Calculated properties

We ran PET-OMat-S (machine-learned potential) on rutile iron difluoride (space group P4₂/mnm) (+2% uniaxial deformation along [100], cell otherwise fixed) and found that its energy relative to the unstrained cell is 1.726 meV/atom and its uniaxial stress, positive in tension is 2.163 GPa. We ran PBEsol on Nb₂Ti₃N₅ (space group Immm) (-1% (001) biaxial strain) (remark: doubtful) and found that its energy relative to the unstrained cell is 3.593 meV/atom. We ran MACE-MPA-0 (machine-learned potential) on In₂CuCoLi₄ (space group R3m) (-0.75% (112̄0) biaxial strain) and found that its energy relative to the unstrained cell is 0.605 meV/atom and its mean in-plane stress, positive in tension is -0.845 GPa. When AlGa₂InO₆ (space group R3) (+3% uniaxial strain parallel to [11̄00]) is calculated with MACE-MPA-0 (machine-learned potential), the energy relative to the unstrained cell is 6.500 meV/atom and the uniaxial stress, positive in tension is 6.555 GPa.